Al3Sc2Lu3O12 in Ia-3d, #230 by r2SCAN meta-GGA => E_form -3.67 eV/atom
Sc2Mg3Co3 in P-3m1 by r2SCAN meta-GGA => mean atomic volume 17.3 Å³ per atom
CoLaSrSbO6 in R3, #146 by r²SCAN+U => maximum local magnetic moment 2.61 μ_B, magnetisation μ0M 0.00 T, energy gain of the FM state over the most stable alternative spin configuration -8.7 meV per magnetic atom
TaBO4 in I41/amd by HSE06 hybrid DFT => net spin moment 0.00 Bohr magnetons per atom
MgBO2F in Pbca, #61 by DD-r²SCANH => computed energy band gap 11.54 eV
FeCuAc2O6 in I4/m, #87 by derived from the RPA on the spins' coupling (on r²SCAN+U's orbitals) => absolute RPA energy difference between the ferromagnetic state and the lowest-energy competing magnetic order 508 meV per magnetic atom
Bi2O2(SO3) in P-1 by r²SCAN+rVV10 => crystallographic density Dx 8.01 g/cm3, formation energy ΔEcp relative to the most competing phases 61 meV/atom, cohesion energy 4.22 eV/atom
MgTeO4 in P21/c, #14 by HSE06 hybrid DFT => computed direct band gap 3.35 eV
RuAlBiTe5 in P-3m1, #164 by r²SCAN+rVV10 => E_form -0.24 eV/atom
FeTaB in Pnma, #62 by r2SCAN meta-GGA => mean atomic volume 11.1 Å³ per atom
SnHgAs2 in I-42d, #122 by r²SCAN+rVV10 => net spin moment 0.00 Bohr magnetons per atom
L12 Rh3Sc by r2SCAN meta-GGA => modulus of rigidity 92 GPa, Young's modulus E 240 GPa
TiPtCu2 in I4/mmm by r2SCAN meta-GGA => maximum local magnetic moment 0.46 μ_B, magnetisation μ0M 0.00 T, modulus of the electron spin polarization P(EF) 0.00 %, energy gain of the FM state over the most stable alternative spin configuration -5 meV per magnetic atom
W5SrGe3 in P-1, #2 by r2SCAN meta-GGA => mean atomic volume 19.4 Å³ per atom
InCoCeCl6 in Pnn2, #34 by r²SCAN+U => computed energy band gap 1.81 eV
Mn3ZrSi8B48 in Pm, #6 by r2SCAN meta-GGA => E_form -0.08 eV/atom